rev-vdW-DF2//r2SCAN+rVV10 gives the ligand transfer Cl* + CH3COOH → CH3COO* + HCl, which hands CH3COO to a top Ni atom (originally bonded to 5 Cl) on NiCl₂(101̄4) slab (in-plane supercell area: 1.44 nm2) (remark: not checked against measurements) an adsorption energy before reaction (negative if bound) of -0.88 eV, a reaction energy (from the separated reactants to the separated products) of 0.37 eV, a reaction energy (from the separated reactants to the adsorbed products, before desorption) of 0.31 eV and a desorption energy of the gaseous product of 0.06 eV. r2SCAN on r2SCAN+rVV10 geometries gives a surface Al atom (bonded to 3 N, and to Cl of the adsorbate; 1.8 Å below the adsorbate-free surface's top heavy atom) beside intact adsorbed AlMe2Cl on (0001) surface of AlN with three fluorine atoms for every four outermost aluminum atoms (surface coverage 1.00 nm⁻²) (remark: the slab has an unscreened polarization field; at best metastable, as a reacted form is lower; a bond of the surface opens) a Bader charge of Al (ground state) of 2.40 e and a Bader charge of Al (with the core hole, counting its charge) of 2.64 e. DD-PBE0 on HSE06 geometries gives ruthenium in an interstitial position in sapphire (Al₂O₃) (charge -1, spin 1/2, about C1 symmetry, nucleus: Al with 4 O at 1.78 to 2.00 Å and 1 Ru at 2.28 Å, 2.28 Å from the atom with the most spin) (remark: this charge is never the stable one; the isotropic part lacks core polarization) an isotropic ²⁷Al hyperfine coupling a of -22.1 MHz and an axial ²⁷Al hyperfine coupling b (A∥ = a + 2b) of 1.16 MHz. rev-vdW-DF2 predicts that 3-layer MoS₂ with AbA CaC AcA stacking (bottom-up stacking notation, uppercase anions) (remark: not checked against measurements; this method probably binds layers somewhat too strongly) has an interlayer binding energy (per interface) of 22.67 meV/Å². rev-vdW-DF2 gives the band of the antisymmetric C-H stretch of CH3 bonded to Si (10 modes per cell) at the reacting site after the step O-H* + SiMe3(NMe2) → O-SiMe3* + HNMe2 on α-cristobalite SiO₂(101) with 2.4 trimethylsilyl-capped oxygen atoms and 2.4 OH groups per nm² (slab model with a cell area of 1.6 nm²) (remark: such values missed their lab check in r2SCAN+rVV10; one of several forms of this termination; the product may have lower forms) a harmonic wavenumber (intensity-weighted mean) of 3021 cm-1. DD-r2SCAN + one-dimensional multiphonon theory with HSE06 coupling predicts that the vacancy–calcium complex (V(O)–Ca(Hf)) in baddeleyite-type HfO₂ (O site surrounded by 3 Hf atoms averaging 2.08 Å away, m_tot(q = 0) = 0 μB, m_tot(q = -1) = 1 μB, q = -1 not in its ground-state configuration) (remark: from an extrapolated curve; such values missed their lab check badly, and real capture can be far faster) has a direct multiphonon capture cross-section at 300 K (electron capture at charge 0) of 4.3e-15 cm². RPBE//rev-vdW-DF2 gives the MoSi₂(110) surface step SiHF₂(a) → SiF₂(a) + H(a) (tetragonal phase, Mo/Si-terminated) (remark: not checked against measurements) a reaction energy (each species adsorbed separately) of 0.03 eV. r2SCAN-D4//ωB97X-D3(BJ) gives the gas-phase dissociative electron attachment e⁻ + AlMe2(hmds) → AlMe2⁻ + hmds (hmds: bis(trimethylsilyl)amido) (remark: not checked against measurements) a thermochemical threshold energy at 0 K of 3.87 eV. DFT (r2SCAN) gives the oxygen–antimony complex (Oᵢ–Sb(Ge)) in diamond-cubic Ge (using measured cell parameters, net charge +1) a Bader charge of Ge (one atom 3.7 Å from the defect's centre) of 0.02 e, a Bader charge of Ge (one atom 3.8 Å from the defect's centre) of -0.01 e, a Bader charge of Ge (one atom 3.9 Å from the defect's centre) of 0.02 e, a Bader charge of Ge (one atom 4.0 Å from the defect's centre) of -0.01 e, a Bader charge of Ge (one atom 4.2 Å from the defect's centre) of 0.02 e and a Bader charge of Ge (one atom 4.4 Å from the defect's centre) of 0.01 e. HSE06 at r2SCAN's lattice predicts that the hydrogen–phosphorus complex (Hᵢ–P(Te)) in sphalerite ZnTe (charge 0, C3v symmetry, local vibrational mode: the 2nd highest of 7 found about its light atoms, a bend or wag of H across its bond to P, 2-fold degenerate) (remark: the defect has a further local mode, which wasn't calculated) has a harmonic wavenumber (64-site cell, one k-point) of 531 cm-1. rev-vdW-DF2 predicts that the reaction Al(C2H5)(Cp)* → Al(C2H5)* + (Cp)* on Al-terminated NiAl(100) (remark: this method puts whole depositions too far uphill; an adsorbate's ring lies on the surface, and has nearly left its metal) has a reaction energy (each species adsorbed separately) of -1.07 eV. r2SCAN+rVV10//rev-vdW-DF2 gives the reaction Al(acac)I2* → Al(acac)I* + I* on Al/Cu-terminated η2-CuAl(001) (axes b < c < a) (acac: acetylacetonate) (remark: this method puts whole depositions too far uphill) a reaction energy (each species adsorbed separately) of -0.58 eV.